VTiSi2C4 (space group P3m1) by MACE-MPA-0 (machine-learned potential) => arithmetic mean of the Voigt and Reuss shear moduli 71.45 GPa, polycrystalline Young's modulus (Hill) 187.2 GPa, c11 290.8 GPa, c12 110.7 GPa, c13 88.49 GPa, c33 322.2 GPa
Ag2CuSi (space group P4/mmm) by MACE-MPA-0 (machine-learned potential) => softest optical mode frequency at q = 0 (negative if unstable) 78.81 cm-1
Zr5Ga (space group P4/mmm) by HSE06 => density of states N(E) averaged over approximately EF ± 0.2 eV 1.007 states/eV per atom
CsLi2P (space group R-3m) by PET-OMat-S (machine-learned potential) => softest optical mode frequency at q = 0 (negative if unstable) -25.88 cm-1
WNi3 (space group I4/mmm) by vdW-DF2 => E_form -0.06 eV atom⁻¹
Li2ThSnSe4 (space group P2/m), -3% biaxial strain in the (001) plane by PBEsol => E_strain 10.38 meV per atom, mean biaxial stress (tension positive) -2.404 GPa
CuS2Cl (space group C222_1) by rVV10 => frequency of the highest optical mode at Γ in the computed cell 615.9 cm-1
MgIn2ZnF6 (space group Fm-3m) by HISS+SOC => hole effective mass (harmonic mean over directions) 1.327 m0, arithmetic mean of the Voigt and Reuss shear moduli 33.31 GPa, polycrystalline Young's modulus (Hill) 87.58 GPa, c11 115.2 GPa, c12 60.51 GPa, c44 38.02 GPa